Simulation summary

| Crystal | Space group | System | observed | Functional | Remark | Result |
|---|---|---|---|---|---|---|
| MoN$_4$TiV$_2$ | P-6m2 | same cell size and shape as V$_2$MoCrN$_4$ | - | r²SCAN | - | density of states within about 0.2 eV of the Fermi level 0.523 states/eV per atom; shear modulus (Hill average) 238.0 GPa; Young's modulus (Hill average) 596.8 GPa; elastic constant C11 654.2 GPa; elastic constant C12 261.1 GPa; elastic constant C13 238.8 GPa |
| S$_4$Sn$_3$Te$_4$Zr | C2 | - | - | PBEsol | - | calculated band gap 0.00 eV |
| Al$_2$Co$_3$Fe | P4/mmm | uniaxially strained by +0.5% along [001] | - | PBEsol | - | uniaxial stress, positive in tension 0.987 GPa |
| Ag$_3$Ba$_2$O$_6$Y | P4/mmm | under an applied pressure of 8 GPa | - | HSE06 | - | density of states within about 0.4 eV of the Fermi level 0.078 states/eV per atom |
| MoTaW$_2$ | Fm-3m | - | - | PET-MAD-S 1.6 (machine-learned potential) | - | longitudinal speed of sound in a polycrystal 4.489 km/s; transverse speed of sound in a polycrystal 2.403 km/s; elastic Debye temperature 315.2 K |
| Al$_3$Cu$_2$NiSc$_3$ | P-62m | - | - | PBEsol | - | energy of formation -0.55 eV/atom |
| Ca$_5$In | C2/m | - | - | LDA | doubtful: it includes the strain energy of another functional's geometry | energy of formation -0.15 eV/atom |
| C$_7$H$_4$Br$_2$Se | P2$_1$/m | - | - | r2SCAN+D3(BJ) | doubtful | mean electron mass 1.35 m_e |
| Ca3Ga3Si2SbO14 | P321 | - | - | mBEEF | - | calculated band gap 4.45 eV |
| gamma-N$_3$Nb$_4$ | I4/mmm | - | - | RPA@r2SCAN | - | energy of formation -1.07 eV/atom |
| S$_8$Sn$_3$Ti | P3m1 | - | - | r2SCAN+D3(BJ) | doubtful | mean electron mass 1.13 m_e |
| Na2CoS2 | Ibam, orthorhombic | - | - | rMS-RPBEl | - | calculated band gap 0.00 eV |
| AlYAu2 | Fm-3m | - | - | OFR2 | - | density of states within about 0.2 eV of the Fermi level 0.416 states/eV per atom; mean Fermi velocity 8.148 10⁵ m/s |
| Li$_8$O$_{16}$Se$_3$W | P2 | - | - | GW (G0W0@r2SCAN) | - | calculated band gap 5.32 eV |
| CS$_{14}$ | R-3m | under an applied pressure of 1.5 GPa | - | PET-OMat-S+D3(BJ) (machine-learned potential) | - | lowest optical phonon at the zone centre (negative if imaginary) -42.00 cm⁻¹ |
| GeLuPt$_3$ | P4mm | - | - | PBEsol | - | elastic constant C33 218.5 GPa; elastic constant C44 27.01 GPa; Poisson's ratio (Hill average) 0.341; longitudinal speed of sound in a polycrystal 3.647 km/s; transverse speed of sound in a polycrystal 1.790 km/s; elastic Debye temperature 227.6 K |
| tetragonal indium monotelluride | - | uniaxially strained by +2.4% along [001] | - | r²SCAN | - | onset of strong absorption (10 per μm) 1.852 eV; reflectance at 589 nm 41.29 %; refractive index at 589 nm 4.494; extinction coefficient at 589 nm 0.661; refractive index at 193 nm 1.028; extinction coefficient at 193 nm 2.125 |
| W2RuAl3 | R-3m | - | - | SevenNet-0 (machine-learned potential) | without LO-TO splitting | top optical phonon 517 cm-1 |
| cubic pyrochlore calcium pyrotantalate | - | - | - | HSE06 | - | mean electron mass 0.69 m_e |
| gray arsenic | R-3m | uniaxial ε_[1-100] = +2%, ε$_⊥$ = 0 | unstrained As (grey amorphous): band gap 1.2 eV (300 K) | rVV10 | - | calculated band gap 0.00 eV |
| Pt5CuP | P4/mmm | -1.5% biaxial strain in the (001) plane | - | vdW-DF-C09 | - | volume 14.6 Å³/atom |
| Ba$_2$CoLaO$_6$ | Fm-3m | under biaxial strain of +2% in the (001) plane | - | AM05 | - | density of states within about 0.2 eV of the Fermi level 0.563 states/eV per atom; spin polarisation near the Fermi level -98.76 %; largest spin moment on one atom 1.353 μB |
| As$_2$CuLaNaNi | P-6m2 | under biaxial strain of -1.6% in the (0001) plane | - | r²SCAN | - | density of states within about 0.4 eV of the Fermi level 0.452 states/eV per atom; energy relative to the unstrained cell 6.819 meV/atom; mean in-plane stress, positive in tension -3.435 GPa |
| Co$_2$Ga$_5$Ru$_3$ | R-3m | - | - | PBEsol+DMFT | - | largest lasting moment of a d shell in the paramagnet 0.180 μB; largest instantaneous moment of a d shell 1.423 μB; mass enhancement of the quasiparticles 1.305 |